formula	symmetry	system	method	calculated minimum direct band gap [eV]
Pb5SSe2Te2	R3m	(11-20) face, film 8.8 angstroms in thickness	PBE0	2.218
sodium cuprate(III)	C2/m	(100) face, film 8.6 angstroms in thickness	PBE+U	0.987
yttrium orthoaluminate	R-3c	(11-20) face, film 10.6 angstroms in thickness	HSE06@PBE	5.641
CdGa4As4S	R3m	(11-20) face, film 8.0 angstroms in thickness	r2SCAN	1.706